Calculated properties

* C at the Σ11 (113)[1-10] symmetric tilt grain boundary in bcc Mo, one solute atom per 0.99 nm²: RPBE (remark: only its sign in r2SCAN was checked against measurements) effect of solute on work of separation, per solute atom, Rice-Wang (positive = cohesion-enhancing, negative = embrittling), ground-state solute site on either fracture surface 0.60 eV
* Cl located at the Σ5 (001) twist grain boundary of fcc Cu, one solute atom per 0.64 nm²: RPBE (remark: only its sign in r2SCAN was checked against measurements) Rice-Wang strengthening energy per solute atom (positive = strengthening, negative = embrittling), solute left at its as-cleaved site -2.54 eV
* interstitial N at the coincidence interface of C54 TiSi2(001) with Ru(0001), one solute atom per 0.79 nm², matched at 1:3 surface cells, rotated by 29.9°, Ru strained by 2% and 1.4%, with a the shortest axis and c the longest: PBEsol (remark: the same calculation in r2SCAN missed its lab check; an idealized interface, with no sites tried inside the Ru; the conductor would break within itself first) Rice-Wang change in work of separation per solute atom, solute on the Ru fracture surface (negative if embrittling) -1.65 eV
* W substituting for Al at the Σ3 (112)[1-10] symmetric tilt grain boundary in RuAl with the CsCl structure, one solute atom per 0.87 nm²: RPBE (remark: not checked against measurements) Rice-Wang strengthening energy per solute atom (positive = strengthening, negative = embrittling), solute left at its as-cleaved site 1.06 eV